{"formula": "BeMgO2", "sg": "#156", "case": "V_O^0 center (next to 3 Be and 1 Mg), 36-atom simulation cell, with respect to the elemental phases", "xc": "SevenNet-l3i5 (machine-learned potential)", "energy of formation [eV]": 6.47}